formula; case; theory; remark; ¹¹B Fermi contact term A_iso [MHz]; ¹¹B anisotropic hyperfine constant b (A∥ = a + 2b) [MHz]
hexagonal BN; C on the N site adjacent to C on the B site, at the measured lattice, charge -1, spin 1/2, about C2v symmetry, nucleus: B with 3 N at 1.44 to 1.46 Å, 2.49 Å from the atom with the most spin, mean of 2 alike; HSE; in a test radical the isotropic part was over 25% off the all-electron value; 2.53; 1.77